Formula	Symmetry	Method	Mixing energy relative to Zn4Se3Te and Mg4Se3Te in the Cm structure [meV atom⁻¹]
Zn3Mg5Se6Te2	P1	DFT (LDA)	1.974